Pca2_1 Hf0.5Zr0.5O2:(La,Ge) with 12.5% La and 6.25% Ge on the cation sublattice and 3.12% charge-compensating V_O on the O sublattice (zero pressure, one Hf13Zr13La4Ge2O62 SQS) was studied in LDA (remark: not checked against measurements; the polar phase is strongly distorted), where its ⟨ε∞⟩ equals 5.17.

Within PBEsol, tetragonal (P42/nmc) Hf0.5Zr0.5O2 with Ga on 6.25% of the cation sites and Ta on 6.25% of the cation sites (stress-free, one quasi-random Hf14Zr14Ga2Ta2O64 cell) (remark: not checked against measurements; the tetragonal cell is distorted, and is tetragonal only on average; the cell is held, and may deform if free) is found to have a ⟨ε∞⟩ of 5.29.

Within r2SCAN, t-HfO2 (P42/nmc) with 3.12% N on the anion sites and 1.56% compensating O vacancies (per O site) (in-plane lattice fixed to that of the (111)-oriented polar phase under +2% biaxial strain, own lowest-energy orientation, Hf32O61N2 supercell) (remark: not checked against measurements; the tetragonal cell is distorted, and is tetragonal only on average) is found to have a ⟨ε∞⟩ of 4.78.

t-phase (P42/nmc) HfO2 with Si dopants on 12.5% of cation sites filling adjacent cation planes in turn, planes normal to c in the polar phase (unstrained Hf28Si4O64 supercell) was studied in r2SCAN (remark: not checked against measurements; the tetragonal cell is distorted, and is tetragonal only on average), where its ⟨ε∞⟩ equals 4.53.

monoclinic P21/c ZrO2 with 6.25% cation-site Cd doping and 3.12% of O sites vacant for charge compensation (zero pressure, one Zr30Cd2O62 SQS) was studied in r2SCAN+rVV10 (remark: not checked against measurements), where its ⟨ε∞⟩ equals 4.80.

Within r2SCAN, tetragonal (P42/nmc) ZrO2 co-doped with 12.5 at.% Gd and 12.5 at.% Ta (cation basis) (zero pressure, one Zr24Gd4Ta4O64 SQS) (remark: not checked against measurements) is found to have a ⟨ε∞⟩ of 5.01.

Within r2SCAN+rVV10, polar orthorhombic (Pca21) HfO2 with Ce on 12.5% of the cation sites (zero pressure, one Hf28Ce4O64 SQS) (remark: not checked against measurements) is found to have a ⟨ε∞⟩ of 5.03.

Within r2SCAN, polar orthorhombic (Pca21) HfO2 with Al on 6.25% of the cation sites and F on 3.12% of the anion sites (zero pressure, one Hf30Al2O62F2 SQS) (remark: not checked against measurements) is found to have a ⟨ε∞⟩ of 4.56.

monoclinic P21/c HfO2 with 3.12% cation-site Ba doping and 1.56% of O sites vacant for charge compensation (zero pressure, one Hf31BaO63 SQS) was studied in r2SCAN (remark: not checked against measurements), where its ⟨ε∞⟩ equals 4.53.

t-Hf0.5Zr0.5O2:Mg (P42/nmc) with 6.25% Mg on the cation sublattice and 3.12% charge-compensating V_O on the O sublattice (epitaxial constraint: polar phase (001), biaxial strain 0%, orientation of lowest energy for this phase, 1 SQS, Hf15Zr15Mg2O62) was studied in r2SCAN (remark: not checked against measurements; the tetragonal cell is distorted, and is tetragonal only on average), where its ⟨ε∞⟩ equals 4.74.

Within r2SCAN+rVV10, Be-substituted polar orthorhombic ZrO2 with Be on 6.25% of cation sites and 3.12% of the O sites vacant to compensate it (zero pressure, one Zr30Be2O62 SQS) (remark: not checked against measurements) is found to have a ⟨ε∞⟩ of 4.86.

Within PBEsol, tetragonal (P42/nmc) HfO2 co-doped with 3.12 at.% Y and 3.12 at.% Ta (cation basis) (zero pressure, one Hf30YTaO64 SQS) (remark: not checked against measurements; the cell is held, and may deform if free) is found to have a ⟨ε∞⟩ of 5.18.

tetragonal (P42/nmc) Hf0.5Zr0.5O2 co-doped with 6.25 at.% Al and 3.12 at.% W (cation basis) (zero pressure, one Zr15Hf14Al2WO64 SQS) was studied in PBEsol (remark: not checked against measurements; the tetragonal cell is distorted, and is tetragonal only on average; the cell is held, and may deform if free), where its ⟨ε∞⟩ equals 5.28.

t-phase HfO2 (space group P42/nmc) with 12.5 cation% Ce (epitaxial constraint: polar phase (111), biaxial strain -2%, orientation of lowest energy for this phase, 1 SQS, Hf28Ce4O64) was studied in r2SCAN (remark: not checked against measurements; the tetragonal cell is distorted, and is tetragonal only on average), where its ⟨ε∞⟩ equals 4.92.

Within r2SCAN, the tetragonal polymorph of HfO2 (P42/nmc) (under no external stress) (remark: not checked against measurements) is found to have a ⟨ε∞⟩ of 4.74.

Within HSE06, t-phase HfO2 (space group P42/nmc) with 18.8 cation% Ti (zero pressure, one Hf26Ti6O64 SQS) (remark: not checked against measurements; the tetragonal cell is distorted, and is tetragonal only on average; the cell is held, and may deform if free) is found to have a ⟨ε∞⟩ of 4.56.

Pca2_1 ZrO2:(La,Al) with 6.25% La and 6.25% Al on the cation sublattice and 3.12% charge-compensating V_O on the O sublattice (zero pressure, one Zr28La2Al2O62 SQS) was studied in HSE06 (remark: not checked against measurements; the polar phase is strongly distorted), where its ⟨ε∞⟩ equals 4.50.

t-HfO2:Ca (P42/nmc) with 6.25% Ca on the cation sublattice and 3.12% charge-compensating V_O on the O sublattice (epitaxial constraint: polar phase (111), biaxial strain 0%, orientation of lowest energy for this phase, 1 SQS, Hf30Ca2O62) was studied in r2SCAN+rVV10 (remark: not checked against measurements; the tetragonal cell is distorted, and is tetragonal only on average), where its ⟨ε∞⟩ equals 4.62.

Within HSE06, aluminum-substituted HfO2 in the polar oIII phase (Pca2_1, 12.5 cat.% dopant aggregated on neighboring cation sites, compensated by V_O on 3.12% of the O sublattice) (unstrained Hf28Al4O62 supercell) (remark: not checked against measurements) is found to have a ⟨ε∞⟩ of 4.21.

monoclinic (P21/c) Hf0.5Zr0.5O2 with V on 12.5% of the cation sites and N on 6.25% of the anion sites (stress-free, one quasi-random Hf14Zr14V4O60N4 cell) was studied in HSE06 (remark: not checked against measurements), where its ⟨ε∞⟩ equals 4.65.

Within LDA, tetragonal (P42/nmc) Hf0.5Zr0.5O2 with Tm on 18.8% of the cation sites and compensating vacancies on 4.69% of the O sites (stress-free, one quasi-random Hf13Zr13Tm6O61 cell) (remark: not checked against measurements; nearer to cubic than to tetragonal) is found to have a ⟨ε∞⟩ of 5.18.

Mo-doped polar orthorhombic (Pca2_1) Hf0.5Zr0.5O2 with Mo on 12.5% of the cation sites and compensating vacancies on 6.25% of the cation sites (zero pressure, one Zr14Hf12Mo4O64 SQS) was studied in PBEsol (remark: not checked against measurements), where its ⟨ε∞⟩ equals 5.56.

t-ZrO2:Ni (P42/nmc) with 3.12% Ni on the cation sublattice and 1.56% charge-compensating V_O on the O sublattice (zero pressure, one Zr31NiO63 SQS) was studied in r2SCAN (remark: not checked against measurements), where its ⟨ε∞⟩ equals 5.07.

tetragonal (P42/nmc) Hf0.5Zr0.5O2 with Si on 3.12% of the cation sites and uncompensated vacancies on 1.56% of the O sites (stress-free, one quasi-random Zr16Hf15SiO63 cell) was studied in r2SCAN+rVV10 (remark: not checked against measurements), where its ⟨ε∞⟩ equals 5.07.

Within HSE06, tetragonal (P42/nmc) Hf0.5Zr0.5O2 co-doped with 12.5 at.% Lu and 12.5 at.% Nb (cation basis) (zero pressure, one Hf12Zr12Lu4Nb4O64 SQS) (remark: not checked against measurements) is found to have a ⟨ε∞⟩ of 4.61.

Within HSE06, Pca2_1 Hf0.5Zr0.5O2:(Al,Ge) with 6.25% Al and 3.12% Ge on the cation sublattice and 1.56% charge-compensating V_O on the O sublattice (zero pressure, one Zr15Hf14Al2GeO63 SQS) (remark: not checked against measurements; the polar phase is strongly distorted) is found to have a ⟨ε∞⟩ of 4.44.

Within PBEsol, m-phase HfO2 (P21/c) containing silicon at 3.12% and titanium at 3.12% of all cations (zero pressure, one Hf30SiTiO64 SQS) (remark: not checked against measurements) is found to have a ⟨ε∞⟩ of 4.98.

Within r2SCAN+rVV10, monoclinic P21/c HfO2 with 6.25% cation-site Ni doping and 3.12% of O sites vacant for charge compensation (zero pressure, one Hf30Ni2O62 SQS) (remark: not checked against measurements) is found to have a ⟨ε∞⟩ of 4.54.

polar orthorhombic (Pca21) ZrO2 with Mg on 3.12% of the cation sites and Mo on 3.12% of the cation sites (stress-free, one quasi-random Zr30MgMoO64 cell) was studied in r2SCAN+rVV10 (remark: not checked against measurements), where its ⟨ε∞⟩ equals 5.14.

polar orthorhombic (Pca21) Hf0.5Zr0.5O2 with Sr on 6.25% of the cation sites and compensating vacancies on 3.12% of the O sites (stress-free, one quasi-random Hf15Zr15Sr2O62 cell) was studied in PBEsol (remark: not checked against measurements), where its ⟨ε∞⟩ equals 5.19.

Gd-substituted polar orthorhombic ZrO2 with Gd on 12.5% of cation sites and 3.12% of the O sites vacant to compensate it ((111) film, in-plane biaxial strain +2%, a single quasi-random Zr28Gd4O62 configuration) was studied in PBEsol (remark: not checked against measurements; the polar phase is strongly distorted; a more distorted form of the stress-free polar phase is lower), where its ⟨ε∞⟩ equals 5.30.

Within r2SCAN, monoclinic P21/c ZrO2 with 9.38% cation-site Zn doping and 4.69% of O sites vacant for charge compensation (zero pressure, one Zr29Zn3O61 SQS) (remark: not checked against measurements) is found to have a ⟨ε∞⟩ of 4.72.